We ran HSE06 on r2SCAN geometries on a Zn atom (bonded to 4 O; 2.62 Å from the defect) at interstitial H (charge +1; as a hydroxyl; nearest metals Ga at 2.4 Å, Zn at 2.6 Å, Zn at 2.6 Å, Ga at 2.8 Å and Zn at 3.1 Å) in amorphous In-Ga-Zn oxide (In:Ga:Zn = 1:3:6) (remark: such values missed their lab check; a learned potential made the glass) and found that its QCC C_Q for Zn-67 is 16.7 MHz.
We ran rev-vdW-DF2//r2SCAN+rVV10 on the etch step (*O)2SiF2 + Cl2(g) → (*O)SiClF2 + *OCl (Cl2 breaking the Si-O back bond) on amorphous SiO2 with 4.1 F per nm² (at a site where one Si atom starts bonded to F at 1.56, F at 1.58, O at 1.60, O at 1.61 Å, 1.45 nm² cell) (remark: not checked against measurements; one patch of a glass that a learned potential made; one site of one small amorphous model; the surface is metastable, as it has a lower form) and found that its adsorption energy before reaction (negative if bound) is -0.30 eV, its product energy with respect to the separated reactants is 1.29 eV and its ΔE (separated reactants → product, best site) is 1.25 eV.
When a Sn substitutional on Ge neighboring a Si monovacancy in zincblende SiGe (an ordered alloy, charge +1, spin 1/2, about Cs symmetry, nucleus: Si with 4 Ge at 2.39 to 2.42 Å, 6.01 Å from the atom with the most spin, mean of 2 alike) is calculated with DD-PBE0 on HSE06 geometries (remark: sensitive to the k-mesh), the local spin population from Voronoi analysis is 0.020 electrons.
When gaseous Nb(O)H (name: hydridooxoniobium) is calculated with G0W0@ωB97X-D3(BJ)//ωB97X-D3(BJ) (remark: not checked against measurements), the binding energy of the occupied level numbered 7 from the HOMO, degenerate sets counted once is 26.9 eV.
When a Ni substitutional on Si in 3C-SiC (3C polytype, charge +1, spin 1/2, about C3v symmetry, nucleus: C with 4 Si at 1.88 to 1.89 Å, 4.72 Å from the atom with the most spin, mean of 3 alike) is calculated with DD-PBE0 on HSE06 geometries, the carbon-13 contact hyperfine coupling is 8.93 MHz, the anisotropic ¹³C HFC A_aniso (A∥ = A_iso + 2A_aniso) is 2.72 MHz and the local spin population from Voronoi analysis is 0.024 electrons.
When outward migration of fluorine at the Ni/Si-terminated (010) surface of NiSi (axis convention b < a < c, the least-bound F of an adlayer with θ(F) = 5.2 nm⁻² (3 per cell), other F atoms remaining on the surface, hop from the preferred site 2.15–4.3 Å deep to the preferred site 0–2.15 Å deep) is calculated with RPBE + harmonic transition-state theory on rescaled rev-vdW-DF2 geometries and vibrations (remark: not checked against measurements; a whole plane shifted sideways, so it may depend on the slab's size), the log₁₀(k/s⁻¹) at 200 °C is 4.6, the log₁₀(k/s⁻¹) at 300 °C is 6.0 and the log₁₀(k/s⁻¹) at 400 °C is 7.1.
When the aqueous cleavage of the Ti-O bond of TiF3-OSi(OH)3 (a cluster model of a silicate of Ti) by OH⁻ (3 further explicit waters, etchant at 1 mol/L, hydrolysis) is calculated with ωB97M-V/SMD//B3LYP-D4 (remark: this method missed its lab check; the metal has fewer neighbors than in many solids, so may react far more easily than its film; the metal may hold too few waters; ωB97M-V's barriers on metals are below measured ones; forms with a further bridge, which can be much lower, were left out), the electronic part (gas phase) of the Gibbs activation barrier at 25 °C is 41.8 kJ/mol, the implicit-solvent correction to the activation free energy at 25 °C is -22.7 kJ/mol, the ZPE correction to the activation free energy at 25 °C is 3.3 kJ/mol, the thermal enthalpy contribution to ΔG‡ at 25 °C is -3.0 kJ/mol and the entropy term (-TΔS) of the free energy barrier at 25 °C is 5.1 kJ/mol.
When the reaction O-InMe2* + OH → O-InMe(OH)* + Me (ligand's substitution by a radical; following O-H* + InMe3 → O-InMe2* + CH4; the grafted In is bonded to one O and one OH of the surface) on OH-covered bixbyite In2O3(111), bridging OH site density 3.4 per nm² (1.78 nm² simulation cell) is calculated with r2SCAN+rVV10 (remark: not checked against measurements; the surface has already gained unpaired spins), the adsorption energy before reaction (negative if bound) is -1.34 eV.
When the etch step (*Ge)2(*GeH)Ge(OH) + HF(g) → (*Ge)(*GeH)GeF(OH) + *GeH (HF breaking the Ge-Ge back bond) on Ge(100)-(2×1), with one OH and one H on each dimer, and every OH on the same side of the row (at the Ge that starts bonded to O at 1.80, Ge at 2.44, Ge at 2.45 and Ge at 2.52 Å, whose 2.44 Å bond breaks, 1.28 nm² cell) is calculated with transition-state theory on r2SCAN+rVV10 (remark: this method missed its lab check on barriers), the log10 of the elementary-step rate per free surface site in s⁻¹ from the gas at p = 1 Torr and T = 250 °C is -7.0, the log10 of the elementary-step rate per free surface site in s⁻¹ from the gas at p = 1 Torr and T = 600 °C is -3.2, the log10 k (k in s⁻¹, reaction from the adsorbed state, 25 °C) is -16.8, the log10 k (k in s⁻¹, reaction from the adsorbed state, 250 °C) is -4.1 and the log10 k (k in s⁻¹, reaction from the adsorbed state, 600 °C) is 2.7.
When the reaction MoO(acac)2(OH)* → MoO2(acac)2* + H* on Mo(321) (acac: acetylacetonate) is calculated with optB88-vdW//rev-vdW-DF2 (remark: this method puts whole depositions too far uphill), the ΔE_rxn (species adsorbed separately) is -0.34 eV.
We ran r2SCAN+rVV10 on OH-bearing a-Ta2O5 + 6.3 HCl(ads)/nm² in a rearranged geometry (in-plane supercell area: 1.27 nm2) (remark: a rebuilt layer, which a real surface needn't reach; one patch of a glass that a learned potential made; the starting surface has a lower form) and found that its no. of broken back bonds (whole cell) is 4.
We ran rev-vdW-DF2 on the saddle point for H migration into the Ru(10-11) surface (1.5 H atoms per nm², between the lowest-energy site up to 2.15 Å below the surface and the lowest-energy site 2.15–4.3 Å below it) and found that its ν_⊥(H) (lower of two modes perpendicular to the path, fixed host) is 1692 1/cm and its higher of the two H vibrational frequencies perpendicular to the path (host atoms fixed) is 1795 1/cm.